{"compound": "Ga4SrO7", "space_group": "C2/c, No. 15", "system": "-0.75% uniaxial strain parallel to [010]", "method": "GGA-PBEsol", "remark": "without LO-TO splitting", "highest-frequency Γ mode without LO–TO splitting [cm^-1]": 804}